First-principles data

r2SCAN-D4//PBE0-D3(BJ) predicts that the gas-phase reaction SiH3N(CH3)2 → HN(CH3)2 + SiH2 (remark: the same calculation in ωB97M-V missed its lab check on main-group barriers; the saddle lies below the separated products) has an enthalpy barrier at 298 K for one step of 255.6 kJ/mol.

r2SCAN-D4/SMD//B3LYP-D4 with no outer waters predicts that the aqueous conversion of [Ta(C2H3O2)2(OH)3] (distorted pentagonal bipyramidal, singlet, ligand bound by 4 carboxyl O) to [Ta(C2H3O2)(C2H4O2)(OH)4] (octahedral, singlet, ligand bound by 2 carboxyl O, protonated at carboxyl O) (balanced by liquid water; ligand, in any protonation state: acetate) (remark: not checked against measurements) has a standard ΔG at 25 °C of 11.8 kJ/mol.

r2SCAN+rVV10//rev-vdW-DF2 gives CH3CH(CH3)NCHCHNC(CH2)CH3* → CH3CH(CH3)NCHCHN* + CH3CCH2* on Ni/Si-terminated NiSi(111) (remark: the same calculation in rev-vdW-DF2 missed its lab check) an intrinsic activation energy of the surface step, from the adsorbed reactant of 1.43 eV and an apparent activation barrier, referenced to the gas-phase reactant of -3.34 eV.

optB88-vdW on rev-vdW-DF2 geometries predicts that an ordered monolayer of the alkyne C20H38 (R-C≡CH → RCC* + ½ H2, R = octadecyl) on pristine (110) facet of W (4.72 molecules per nm², 1 per cell) (remark: not checked against measurements) has a reaction energy per molecule relative to the uncoated surface and gas-phase molecules (negative = favorable) of -5.57 eV.

PBEsol on r2SCAN+rVV10 geometries predicts that free-standing Al2O3(001) (θ parent phase, C2/m, thickness of 8 cation layers) (indexed on a 11.8 × 2.9 × 5.6 Å cell, bare) (remark: not checked against measurements) has a specific surface energy (mean of both faces) of 1.9 J m-2, an energy relative to the bulk α (corundum, R-3c) phase of 350.6 meV per cation, an energy of the crystal that it was cut from relative to the bulk α (corundum, R-3c) phase of 94.7 meV per cation and an abs. face-to-face vacuum-level offset of 0.00 eV.

LAK with a full core hole on r2SCAN geometries predicts that an O atom (neighbours Ga at 1.79 Å (which has 4 O), In at 2.09 Å (5 O), In at 2.10 Å (6 O)) in In-Ga-Zn oxide (amorphous, 4:1:1 metal atomic ratio) (defect-free, quenched sample 2, 1 eV broadening, energy scale calibrated to ZnO's measured peak) (remark: not checked against measurements; a learned potential made the glass) has an O K-edge XAS peak cross-section (1st of 2 peaks) of 1.08 Mb and a σ_peak (O K-edge, 2nd of 2 peaks) of 0.48 Mb.

harmonic transition-state theory on RPBE//rev-vdW-DF2 gives the elementary step CHNH2* + * → CNH2* + H* on Ru(10-11) a decadic logarithm of the forward rate coefficient in s⁻¹ at 200 °C of 10.0, a decadic logarithm of the forward rate coefficient in s⁻¹ at 300 °C of 10.6, a decadic logarithm of the forward rate coefficient in s⁻¹ at 400 °C of 11.1 and a log10 kb (s⁻¹ per site, unit coverages) at 300 °C of 4.1.

r²SCAN predicts that layered hexagonal phase of GaN with a neodymium cation fraction of 16.7%, constrained to stay flat (stress-free, one quasi-random Ga40Nd8N48 cell) (remark: not checked against measurements) has a lattice constant a of 3.428 angstrom and a c-axis lattice constant of 4.994 angstrom.

PBEsol + Boltzmann transport with a constant mean free path predicts that Y3InC (Pm-3m) (r2SCAN structure) (remark: the same calculation in r2SCAN missed its lab check; its Fermi surface is small, so slight doping could change this greatly) has an ordinary RH at 295 K (low-field limit, negative if electron-like) of -139 ×10⁻¹⁰ m³/C.

optB88-vdW//rev-vdW-DF2 predicts that Si(CH3)3 adsorbed on Mo(110) (remark: the same calculation in rev-vdW-DF2 missed its lab check) has an energy of formation from CH4(g), SiH4(g) and H2(g) of -0.43 eV.

r2SCAN ΔSCF predicts that a H interstitial defect neighboring a H interstitial defect in cuprite (dicopper oxide) (charge 0, atom: Cu with 2 O at 1.84 to 1.85 Å, 3.2 Å from the defect) (remark: such values missed their lab check, which had only other elements) has an EB(Cu 2p) − EB(Cu 2p, perfect crystal) of -0.11 eV, a Cu 2p BE shift due to initial-state effects, relative to the perfect lattice of -0.22 eV and a core-hole screening component of the copper 2p XPS chemical shift vs. the defect-free crystal of 0.11 eV.

LC-ωPBE-D3(BJ)/SMD//B3LYP-D4 gives the aqueous cleavage of the Ge-Ge bond of Ge(OGeH3)3-GeH3 (a cluster model of germanium under its native oxide) by OH⁻ (3 further explicit waters, etchant at 1 mol/L, associative path) (remark: this method missed its lab check; the change with temperature is unreliable; ωB97M-V's barriers for Ge and SiGe are far above those from measured etch rates) a common logarithm of the transition-state theory (TST) rate per bond per second in 1 molar etchant at 80 °C of -2.5.

r2SCAN with half a core hole gives an O atom (neighbours Ga at 1.83 Å (which has 4 O), Zn at 2.00 Å (4 O), Ga at 2.07 Å (5 O), Zn at 2.07 Å (5 O)) in In-Ga-Zn oxide (amorphous, 1:1:4 metal atomic ratio) (defect-free, quenched sample 2, rearranged to a lower form, 1 eV broadening, energy scale calibrated to ZnO's measured peak) (remark: such values missed their lab check; a learned potential made the glass) a X-ray absorption onset E_onset at the O K edge (0.25 Mb criterion) of 532.66 eV, an intensity-weighted mean energy of the O K-edge absorption (528–548 eV) of 539.26 eV, a 1st peak energy in O K-XANES (of 3 peaks) of 534.9 eV, an energy position of oxygen K-edge XANES peak 2 of 3 of 540.8 eV and an O K-edge XANES peak position (peak 3 of 3) of 544.7 eV.

PBEsol + Boltzmann transport with a constant mean free path gives Pd3Tl2Se2 (R-3m) (r2SCAN structure) (remark: the same calculation in r2SCAN missed its lab check) a low-field Hall coefficient R0 for H ∥ a at T = 295 K of 0.303 ×10⁻¹⁰ m³/C, a 295 K low-field ordinary Hall coefficient (B along c, electrons negative, holes positive) of -2.13 ×10⁻¹⁰ m³/C and an orientation-averaged normal Hall coefficient at 295 K (low field, negative for n-type conduction) of -0.510 ×10⁻¹⁰ m³/C.

ωB97M-V/SMD//B3LYP-D4 predicts that Ti–N bond breaking by OH⁻(aq) in the Ti(OH)3-NHTi(OH)3 cluster model of an oxidized Ti nitride surface (3 further explicit waters, etchant at 1 mol/L, hydrolysis) (remark: this method missed its lab check; includes the metal's uptake of water; the metal may hold too few waters; forms with a further bridge, which can be much lower, were left out) has an Eel(reactant complex) − Eel(separated reactants) of -159.5 kJ/mol, an electronic energy of the transition state relative to the separated reactants (Ti-N breaks and H transfer) of -119.6 kJ/mol and an electronic energy of the exit-channel complex relative to the separated-reactant asymptote of -188.1 kJ/mol.

scalar-relativistic r2SCAN gives an isolated system of one neutral silicon atom and one neutral thallium atom (lowest electronic state found) a HOMO level at 0.6 Å separation of -2.19 eV, a HOMO level at 0.7 Å separation of -3.41 eV, a HOMO level at 0.8 Å separation of -7.49 eV, a HOMO level at 0.9 Å separation of -6.46 eV, a HOMO level at 1 Å separation of -6.11 eV and a HOMO level at 1.1 Å separation of -5.75 eV.

r2SCAN-D4//ωB97X-D3(BJ) predicts that the gas-phase ion-pair formation e⁻ + ZrCpCl2 → ZrCl2⁺ + Cp⁻ + e⁻ (remark: not checked against measurements) has a thermodynamic energy threshold E_thr at 0 K of 10.09 eV.

r2SCAN on rescaled PBEsol geometries predicts that a freestanding 0.4-nm-thick (111)-oriented thin film of Co (cobalt) (Fm-3m) (2 atomic layers) (remark: not checked against measurements) has an energy per atom relative to the bulk crystal at 0 K of 0.759 eV/atom and an excess energy normalized by the nominal surface area at 0 K of 2.28 J m-2.

r2SCAN+rVV10 predicts that B2H6 adsorbed on amorphous Si3N4 with 4.3 NH2 and 4.3 NH per nm² (1.16 nm² cell) (remark: not checked against measurements; one patch of a glass that a learned potential made; the slab has a lower form) has an energy of molecular adsorption, with negative values meaning bound of -0.39 eV.

PBE0-D4//rev-vdW-DF2 predicts that gaseous AlC2H8N in the saturated vapor over solid Al3(NMe2)3H6 (molecular crystal, space group P21/c, 4 formula units per primitive cell) (remark: the same calculation in rev-vdW-DF2 missed its lab check on differences between like compounds; melting and decomposition are ignored; this method overstates metal-organics' vapor pressures, on average over tenfold) has a mole fraction at the temperature giving a vapor pressure of 1 Torr of 8.6e-10.

r²SCAN gives a freestanding 1.08-nm-thick (111)-oriented thin film of RhSi (rhodium silicide) (P2_13) (16 atomic layers, unlike faces with the top one Rh-terminated and cut 0.81 Å above the next Si layer) a relaxed interlayer distance between layers 1 and 2 from the top of 0.655 angstrom, a relaxed interlayer distance between layers 2 and 3 from the top of 0.791 angstrom and a relaxed interlayer distance between layers 3 and 4 from the top of 0.882 angstrom.

r²SCAN gives an O atom (bonded to 2 Ga and 1 Zn; 3.80 Å from the defect) at an O vacancy (charge 0; the missing O was bonded to 3 Ga; nearest metals Ga at 1.4 Å, Ga at 1.6 Å, Ga at 2.3 Å, Ga at 3.4 Å and Zn at 3.4 Å) in Ga-Zn-O in the amorphous phase (Ga:Zn at. ratio 2:1) (remark: not checked against measurements; a learned potential made the glass; with the core hole its sign may differ) an initial-state O 1s binding energy relative to the average for oxygen in the defect-free film of -0.04 eV and an O 1s binding energy shift without final-state effects, relative to the same atom in the absence of the defect of -0.15 eV.

LAK ΔSCF on r2SCAN geometries predicts that a Ga atom (neighbours O at 1.83, 1.85, 1.88 and 2.03 Å; nearest metal Ga at 3.01 Å; 2.77 Å from the defect) at an O vacancy (charge +2; the missing O was bonded to 3 Ga and 1 Zn; nearest metals Ga at 2.1 Å, Ga at 2.3 Å, Ga at 2.8 Å, Zn at 2.9 Å and Ga at 3.1 Å) in Ga-Zn-O in the amorphous phase (Ga:Zn at. ratio 5:1) (remark: not checked against measurements; a learned potential made the glass; includes a lasting rearrangement of the glass; without the cell's charged background, about 0.2 eV higher per unit of positive charge) has a Ga 2p binding energy relative to the average for gallium in the defect-free film of 0.91 eV.

r2SCAN-D4//PBE0-D3(BJ) gives the gas-phase reaction Mo(iPr-amd)3 → Mo(iPr-amd)2 + iPr-amd (iPr-amd: N,N'-diisopropylacetamidinato) (remark: not checked against measurements) a bond dissociation enthalpy (BDE) at 298 K of 364.0 kJ/mol.

HSE06 on r2SCAN+rVV10 geometries predicts that the polar Pca2₁ phase of HfO2 with 6.25 cat.% La and 6.25 cat.% Nb (stress-free, one quasi-random Hf28La2Nb2O64 cell, uniform polarization reversal through the tetragonal structure) (remark: not checked against measurements; the tetragonal structure is distorted) has a ferroelectric switching energy barrier of 46.8 meV per formula unit.

RPBE//r2SCAN+rVV10 predicts that the etch step (*Si)SiBr3 + Br2(g) → *SiBr + SiBr4(g) (Br2 breaking the last Si-Si back bond) on H-terminated Si(111) with one H per top-layer Si atom (1.15 nm² cell) (remark: r2SCAN+rVV10 missed its lab check on barriers; a lower path may exist) has an activation energy Ea, referenced to the adsorbed state of 1.25 eV, a TS energy relative to separated reactants of 1.55 eV, an Ea,rev (from the adsorbed products) of 4.02 eV and an overall barrier including desorption (largest rise from any state to a later one) of 1.55 eV.

r2SCAN+rVV10 with PBEsol's Born charges and ε∞ gives an anatase TiO2 supercell of 8 formula units with 1 In substituting for Ti and 1 F for O (lowest arrangement found, stress-free, space group Cmm2, the ideal anatase cell's axes a ≤ b, single domain at 0 K and fixed strain) (remark: this method missed its lab check) a differential permittivity along b averaged over fields from −1 to +1 MV/cm of 71.4, a b-axis polarization induced by an electric field of 1 MV/cm of 6.24 μC cm⁻² and a b-axis energy storage density (ESD) at 1 MV/cm of 3.03 J/cm³.

r²SCAN predicts that Al (aluminum) (Fm-3m) (in tension along [100], other stresses relaxed) (remark: not checked against measurements; approximate; only a few wavevectors were tested) has an ideal strength (true stress, limited by phonon instability) of 12.3 GPa and a nominal tensile strain at the onset of instability of 17.6 %.

HSE06 gives a Mo interstitial defect in monoclinic hafnium dioxide (P2_1/c) (charge -1, spin 1/2, about C1 symmetry, nucleus: O with 4 Hf at 2.12 to 2.33 Å and 1 Mo at 2.36 Å, 2.36 Å from the atom with the most spin) a smallest-magnitude principal value of the ¹⁷O hyperfine tensor of -13.0 MHz, an oxygen-17 hyperfine interaction tensor eigenvalue with the middle absolute value of -15.2 MHz, an oxygen-17 hyperfine interaction tensor eigenvalue farthest from zero of -17.2 MHz and a core-polarisation term of the isotropic ¹⁷O HFCC of 1.31 MHz.

PBEsol on rescaled r2SCAN geometries gives a H interstitial defect in ZrN (zirconium mononitride) (Fm-3m) (under 1 bar of H2, if no compound forms) (remark: not checked against measurements) a log10 of the hydrogen solubility (atoms per host atom) at 100 °C of -22.6, a log10 of the hydrogen solubility (atoms per host atom) at 400 °C of -14.2 and a log10 of the hydrogen solubility (atoms per host atom) at 800 °C of -10.3.

CCSD(T)//ωB97X-D3(BJ) predicts that the reaction TaHCl2(g) → TaHCl(g) + Cl(g) (remark: not checked against measurements; a ground state's spin is unsure) has a dissociation energy at 0 K of 5.27 eV.

HSE06 predicts that a Si dangling bond (backed by three O) near the interface of SiO2 on Si(110) (4.3 Å into the amorphous SiO2 from interface 2) (remark: one site in one model; one charge is only metastable; this method missed its lab check) has an energy of the 0/-1 charge transition level above the valence-band maximum of silicon of 2.01 eV, an energy from the 0/-1 defect level up to the conduction band minimum of silicon of -0.88 eV, a trap energy ET − EV for the 0/-1 transition, with respect to the a-SiO2 valence band of 5.60 eV and an energy from the 0/-1 transition level up to the amorphous SiO2 CBM of 1.87 eV.